At the r2SCAN level, interstitial F next to interstitial O in diamond-cubic Ge in Fd-3m (at the measured lattice, charge +1, Cs symmetry, atom: the defect's O, with 2 Ge as neighbours) shows a highest single-atom vibrational wavenumber with all other atoms frozen of 728 cm^-1, a second-highest vibrational wavenumber from the single-atom partial Hessian (all other atoms frozen) of 462 cm^-1 and a ν̃_E (softest axis, all other atoms fixed) of 165 cm^-1.
According to rev-vdW-DF2, the band of the skeletal bend at Hf bonded to five O (mixed with the Hf-O stretch of O bonded to C and two Hf; 2 modes per cell) at the reacting site after the step O-H* + Hf(OMe)4 → O-Hf(OMe)3* + MeOH on hydroxylated monoclinic HfO2(-111), with 2.3 terminal OH and 2.3 bridging OH per nm² (1.3 nm² cell) (remark: not checked against measurements; the product may have lower forms; less sure, as it couples to atoms that were held) has an infrared band strength per cell for out-of-plane polarisation of 15 km/mol.
According to r²SCAN+rVV10 on rev-vdW-DF2 geometries, an ordered monolayer of the carboxylic acid C13H23F3O2 (R-COOH → RCOO* + H*, R = 12,12,12-trifluorododecyl, H* on a surface anion) on clean rutile SnO₂(110) (remark: not checked against measurements; sensitive to the slab's thickness; a small difference, which magnifies errors) has a grafting energy per additional molecule between grafting densities of 2.33 and 3.11 nm⁻² (negative = favourable) of -2.8 eV.
At the harmonic transition-state theory on rev-vdW-DF2 level, the reaction AlH3(N(CH3)3)* → AlH2(N(CH3)3)* + H* on Al/Co-terminated CoAl(110) precovered with 3.3 CH2CHCH2 per nm² (A = 0.91 nm²) (remark: this method missed its lab check on clean surfaces' barriers; may be too fast, as any rise to the separated fragments isn't counted) shows a log10 of the forward rate coefficient in s⁻¹ at 200 °C of 10.7, a log10 of the forward rate coefficient in s⁻¹ at 300 °C of 11.2, a log10 of the forward rate coefficient in s⁻¹ at 400 °C of 11.5 and a log10 of the reactive sticking probability at 300 °C, assuming no blocking by the layer of 0.0.
According to HISS, N_B in hexagonal BN (N↑ − N↓ equivalent to 0 μB at q = +2 and 1 μB at q = +1) (remark: such values missed their lab check) has an E_rel (q = +2, from the q = +1 geometry) of 0.53 eV, a Huang–Rhys S of the final charge state +2 after a vertical transition at the geometry of charge state +1 of 4.1, an effective phonon energy ħΩ in charge state +2, along the +2/+1 configuration coordinate of 119 meV, an E_rel (q = +1, from the q = +2 geometry) of 0.57 eV, a Huang–Rhys S of the final charge state +1 after a vertical transition at the geometry of charge state +2 of 4.3 and an effective phonon energy ħΩ in charge state +1, along the +2/+1 configuration coordinate of 122 meV.
At the r2SCAN level, an O atom (bonded to 3 In and 1 Ga; 2.71 Å from the defect) at an O vacancy with one H 3.5 Å away (charge -1; as H on metal; the missing O was bonded to 3 In and 1 Ga; the metals nearest to the vacant site are In at 1.6 Å, In at 1.8 Å, In at 2.2 Å, Zn at 3.5 Å and Ga at 3.6 Å) in amorphous InGaZnO4 (remark: not checked against measurements; a learned potential made the glass; metals trap two of the electrons, and in HSE06 such forms are almost never as stable as charge +1; without the cell's charged background, about 0.2 eV higher per unit of positive charge; with the core hole its sign may differ) shows an O 1s BE shift (initial state only) vs. mean O BE of the defect-free film of -0.34 eV and an O 1s binding energy shift in the initial-state approximation, relative to the same atom without the defect of 0.22 eV.
According to rev-vdW-DF2, the reaction Ir(EtCp)(chd)* → Ir(chd)* + (EtCp)* on Ir(111) precovered with 3.7 NH per nm² (1.61 nm² cell, chd: 1,3-cyclohexadiene) (remark: this method missed its lab check on clean surfaces' barriers; the layer has a lower arrangement that the search missed; the search may have missed a lower arrangement of the layer; DFT didn't follow the whole path; the saddle is mainly another motion than the bond's breaking; it binds differently on the clean surface; the clean surface's value is doubtful) has a transition-state energy relative to that on the clean surface, both referenced to the gas phase of 1.07 eV.
According to DD-RSH-CAM, As_O in periclase (MgO) (remark: an unsure finite-size correction; the carriers may be the host's own; a charge may not be stable; the host's gap may be too wide; this method missed its lab check) has a (+7/+5) charge transition level above the VBM of 0.77 eV and a (+7/+5) charge transition level below the CBM of 7.76 eV.
At the HSE06 level, a Ga dangling bond (backed by two As and one O) with added F near the interface of Al2O3 on Ga-terminated GaAs(001) (site in GaAs, distance to interface 2 = 0.5 Å, lower (001) face terminated by cations, next to Al₂O₃) (remark: one site in one model; the site was built around H, so may be tight; a lower structure may be missing; not checked against measurements) shows a fluorine binding energy relative to the interstitial 8.4 Å inside GaAs, with the Fermi level at the valence band maximum of GaAs (positive if bound) of 2.11 eV, a fluorine binding energy (> 0 if bound) relative to the interstitial 8.4 Å within GaAs, E_F at mid-gap of GaAs of 2.46 eV and a fluorine binding energy (> 0 if bound) relative to the interstitial 8.4 Å within GaAs, E_F at the CBM of GaAs of 1.88 eV.
According to LAK ΔSCF on r²SCAN geometries, the nearest metal to an H on metal at interstitial H (charge -1) in amorphous phase of In-Ga-Zn-O with 4:2:3 cation stoichiometry (remark: not checked against measurements; a learned potential made the glass; some sites include a lasting rearrangement of the glass; most sites probably have a lower form) has a 1σ width of the Zn 2p core-level shift (CLS) distribution for the 8 sites where that species is Zn of 0.18 eV.
According to optB88-vdW//rev-vdW-DF2, dissociation of adsorbed SiH₂I₂ into SiH₂I* and I* on Si-terminated CoSi₂(111) bearing 3.4 acetylacetonate per nm² (1.49 nm² cell, acac: acetylacetonate) (remark: the same calculation in rev-vdW-DF2 missed its lab check on clean surfaces' barriers; the surface itself rearranges; the layer rearranges into a lower form than its reference; the layer has a lower arrangement that the search missed; counts from the reactant's rearranged layer; the top may be too high, as its layer is in a higher form than the reactant's; the barrier may be too low, as DFT didn't follow the whole path; a lower path may have been missed) has an E_a from the adsorbed reactant of 0.36 eV.
At the r²SCAN+rVV10 level, CO adsorbed on an α-cristobalite SiO₂(101) slab carrying 4.9 Cl per nm² (molecularly adsorbed at 0.61 per nm²) shows a shortest non-bonded adsorbate C to surface Cl distance of 3.37 Å and a largest change in C-O bond length on adsorption of 0.000 Å.
According to r²SCAN on PBEsol geometries, vacancies created by randomly removing Y atoms in Al1 Y1 in Cmcm, no. 63 (c = 6.2/100 per lattice site, or 12% relative to Y sites only) (remark: even the perfect host changes shape in PBEsol, so it may not keep this structure; the lattice partly rebuilt itself on relaxing; a cell changed shape, which a film might not allow) has a g(E_F), electronic density of states per atom at the Fermi level of 0.77 states/(eV atom).
According to LAK on r²SCAN geometries, a Ga atom (bonded to 4 O; 3.39 Å from the defect) at an O vacancy holding one H (charge +1; as H on metal; the missing O was bonded to 3 Ga; nearest metals Ga at 1.7 Å, Ga at 2.3 Å, Ga at 2.5 Å, Ga at 2.9 Å and Ga at 3.3 Å) in Ga-Zn-O in the amorphous phase (Ga:Zn at. ratio 5:1) (remark: such values missed their lab check; a learned potential made the glass; the sign means little, as η is near 1) has a ⁷¹Ga NMR quadrupolar coupling parameter C_Q of -11.4 MHz.
According to PBE0-D3(BJ) on r²SCAN+rVV10 geometries, the reaction P-O + H2S → P-SH + H-O of one molecule with one P-O bond in phosphosilicate glass with one P to eight Si (modelled as Si32P4O74) (at one 1.55 Å bond picked as typical, with the attacked P bonded to 4 O, and the leaving O to 1 P and 1 Si at an angle of 152° to the bond) (remark: the glass is a bond-switching model) has a theoretical gamma-point energy gap of the simulation cell before exposure to the molecule of 7.79 eV, a theoretical E_g(Γ) of the cell in the reactant complex of 6.20 eV and a theoretical HOMO–LUMO gap of the product cell at Γ of 7.02 eV.
According to r²SCAN + Landauer transport, N at the Σ9 (114)[1-10] symmetric tilt grain boundary in bcc W (interstitial, 1.17 solute atoms per nm²) (remark: this method missed its lab check on pure metals' clean boundaries; may not be converged) has a solute contribution to the specific grain boundary resistance of 0.030 fΩ m², a RA of 1.35 fΩ m², an average electron reflection coefficient of 54.1 % and a ballistic Landauer conductance per unit area of 0.3999 ×10¹⁵ S/m².
According to LAK with a full core hole on r²SCAN geometries, an O atom (neighbours In at 2.07 Å (which has 5 O), In at 2.13 Å (5 O), In at 2.17 Å (5 O), In at 2.42 Å (6 O); 3.99 Å from the defect) at an O vacancy (charge +2; the missing O was bonded to 2 In and 1 Zn; nearest metals Zn at 1.5 Å, In at 2.1 Å, Zn at 2.7 Å, In at 2.9 Å and Zn at 3.1 Å) in In-Zn-O in the amorphous phase (In:Zn at. ratio 2:1) (1 eV broadening applied, energy calibrant: measured ZnO peak) (remark: not checked against measurements; a learned potential made the glass) has a X-ray absorption cross-section σ at O K-edge peak 1 of 3 of 0.79 Mb, a σ_abs at O K-edge peak 2 of 3 of 0.99 Mb and an O K-edge XANES peak cross-section (peak 3 of 3) of 0.35 Mb.
According to r2SCAN, an O atom (bonded to 1 In, 2 Ga and 1 Zn at 1.84 to 2.62 Å) in amorphous In-Ga-Zn oxide (In:Ga:Zn = 3:2:1) (defect-free, quenched sample 3) (remark: such values missed their lab check; a learned potential made the glass; the sign means little, as η is near 1) has a ¹⁷O quadrupole coupling constant (C_Q) of 2.74 MHz and an asymmetry η_Q of the quadrupole coupling tensor of 0.98.
According to r2SCAN, argon at the commensurate interface between Cu(111) and the Ta-terminated (0001) surface of trigonal Ta₂N (substitutional solute on the Cu sublattice at 3.3 Å from the interfacial plane, 0.72 nm² per solute, 13:9 supercell matching, rotation 13.9°, in-plane strain in Ta₂N of -1.2% and -1.2%) (remark: not checked against measurements; an idealized interface, with no sites tried inside the Ta2N) has a ΔE_seg (bulk Cu substitutional reference, negative = exothermic segregation) of 0.01 eV.
According to rev-vdW-DF2, cyclo[C(CHCH₂)CHCHCHCH]* + * → cyclo[C(CHCH)CHCHCHCH]* + H* on Ni/Si-terminated NiSi(010), Miller indices referred to axes with b < a < c (remark: not checked against measurements) has a surface reaction energy ΔE, each adsorbate in its own cell of 0.55 eV.
According to PBEsol, Mn substituting for Ti at the coincidence interface of C54 TiSi2(001) with Ti-terminated TiN(111) (1 solute per 1.38 nm², 7:19 surface-cell coincidence, twist 4.2°, TiN strain -3.1% and -3.6%, axes set so that a < b < c) (remark: not checked against measurements; an idealized interface, with no sites tried inside the TiN; the host has moments that may be an artifact; the interface was relaxed in a higher electronic state) has a ΔE_seg for the lowest-energy segregation site, bulk TiSi₂ substitutional reference (negative = attractive) of -0.88 eV.
At the optB88-vdW on rev-vdW-DF2 geometries level, an ordered monolayer of the thiol C12H26S (R-SH → RS* + ½ H2, R = dodecyl) on adsorbate-free Pd(111) surface (grafting density 5.09 molecules/nm², 1 per simulation cell) (remark: not checked against measurements; r2SCAN+rVV10's magnetism here may be an artefact; noisy by about 0.05 eV) shows a substrate workfunction (WF) before SAM deposition of 5.59 eV.
According to r2SCAN, an O atom (bonded to 3 In; 3.64 Å from the defect) at an O vacancy (charge +2; the missing O was bonded to 2 In and 2 Zn; nearest metals Zn at 2.2 Å, In at 2.5 Å, Zn at 2.6 Å, In at 2.7 Å and Zn at 3.6 Å) in amorphous phase of In-Ga-Zn-O with 3:1:1 cation stoichiometry (remark: such values missed their lab check; a learned potential made the glass) has a ¹⁷O quadrupole coupling constant (C_Q) of 6.08 MHz and an asymmetry η_Q of the quadrupole coupling tensor of 0.15.
At the HISS level, a Ge monovacancy in the vicinity of the Si₀.₅Ge₀.₅(001)/SiO₂ interface with Si₀.₅Ge₀.₅ epitaxially strained to Si (4.9 Å from interface 1 on the Si₀.₅Ge₀.₅ side, at a site with 2 Ge and 2 Si nearest neighbours) (remark: one site in one model; one charge is only metastable; the same calculation in HSE06 missed its lab check) shows a Fermi level position above the Si₀.₅Ge₀.₅ VBM where the stable charge state changes between +1 and 0 of -0.08 eV.
According to r²SCAN+rVV10, a neutral In atom on Si's site in (001)-oriented silicon with a chemisorbed hydrogen adlayer (2×1 reconstruction) (simulation cell of area 2.36 nm²) (remark: its k-points omit Γ, so the gap may be too wide) has a theoretical gap of the thin slab with its surface states (with In in the third atomic layer (between the dimer rows)) of 0.18 eV and a theoretical gap of the thin slab with its surface states (with In in the third atomic layer (under a dimer row)) of 0.21 eV.
According to ωB97M-V//r²SCAN+rVV10, the reaction AlCl3* + pyridine(g) → AlCl3(py)* (py = pyridine) at a top Al atom (originally bonded to 3 O) on Al₂O₃(0001) (α phase, bare surface) (cell area 1.37 nm²) (remark: not checked against measurements; a state may be metastable) has an energy of reaction for ligand uptake of 1.09 eV.
According to rev-vdW-DF2//r²SCAN+rVV10, the removal of one surface atom as RhBr(g) on initially bare Rh(111), after adsorbing 8.0 Br per nm² (0.75 nm² cell) (remark: not checked against measurements; an upper bound; r2SCAN+rVV10's magnetism here may be an artefact) has a ΔE_rem (minimum over sites found, any ligands supplied by the surface) of 5.38 eV.
At the r²SCAN with HSE06 band edges level, Ba_B in c-BP (remark: not converged with the cell's size; this method missed its lab check) shows a (+1/0) charge transition level above the VBM of 0.56 eV and a (+1/0) charge transition level below the CBM of 1.40 eV.
According to r²SCAN on a learned potential's geometries, an added carbon atom in amorphous Ti₄₇N₃₃O₂₀ (averaged over structural models) (remark: an unconverged hop may be higher; the chain of hops may not join up in DFT; a learned potential made the glass) has a mean jump length along the easiest percolating path of 1.2 Å.
At the binary-encounter-Bethe (BEB) theory on Hartree-Fock orbitals with an ωB97M-V threshold level, gaseous AlH(OH) (name: hydrido(hydroxo)aluminium) (remark: this method missed its lab check) shows a peak electron-impact TICS of 5.43 Å².
At the harmonic transition-state theory on rev-vdW-DF2 level, the reaction Cu(hfac)(cod)* → Cu(hfac)* + cod* on Al-terminated θ-CuAl2(001) precovered with 15.9 Al per nm² (1.83 nm² cell, cod: 1,5-cyclooctadiene, hfac: hexafluoroacetylacetonate) (remark: this method missed its lab check on clean surfaces' barriers; the surface itself rearranges; the saddle has no imaginary mode on a rigid slab; may be too fast, as any rise to the separated fragments isn't counted) shows a log10 of the forward rate coefficient in s⁻¹ at 200 °C of 6.9, a log10 of the forward rate coefficient in s⁻¹ at 300 °C of 7.9 and a log10 of the forward rate coefficient in s⁻¹ at 400 °C of 8.7.
According to r2SCAN, N_O in baddeleyite (ZrO₂) (charge +2, at a 3-fold site of O, C1 symmetry, local vibrational mode: the only one, mainly a stretch of O-N) (remark: its lab check passed, but had no case like this) has a harmonic wavenumber ν̃ of 997 cm^-1, a harmonic wavenumber after ¹⁴N → ¹⁵N isotopic substitution at the defect N atom of 978 cm^-1 and a harmonic wavenumber after ¹⁶O → ¹⁸O isotopic substitution of one oxygen atom 1.39 Å from the defect's nitrogen of 972 cm^-1.